PET-OMat-S+D3(BJ) (machine-learned potential) run on AlClS (space group P2_1/m, no. 11) finished: cell volume per atom = 24 Å³/atom
DD-PBE0 run on C7H8Te (space group P21) finished: computed band-gap energy = 4.8 eV
DFT-PBEsol run on GeRu (space group C2/m, no. 12), -1% [001] uniaxial strain finished: a-axis length = 11.68 Å, b lattice parameter = 3.860 Å, lattice parameter c = 5.492 Å, density = 9.594 g cm⁻³, avg. NN distance rNN = 2.506 Å, d_min(Ru–first shell) = 2.477 Å
DFT-PBEsol run on Ag6Au2In3Pd (space group P3m1, no. 156), lattice fixed to that of PdNi6Au2In3 finished: average DOS within approximately ±0.4 eV of the Fermi level = 0.247 states/eV per atom
GAM run on BiNiO3 (space group R3c), +2% uniaxial strain along [0001] finished: energy relative to the unstrained structure = 1.330 meV/atom, uniaxial stress (+ tensile, − compressive) = 2.035 GPa
DFT-PBEsol run on YInCu2Te4 (space group P2/m) finished: ΔEf = -0.5 eV/atom
SG4 run on As3GeNb2 (space group P-4m2, no. 115) finished: cell volume per atom = 17 Å³/atom
HSE12s run on O5Pb2Ti2 (space group P4/mmm, no. 123) finished: bulk modulus K = 107 GPa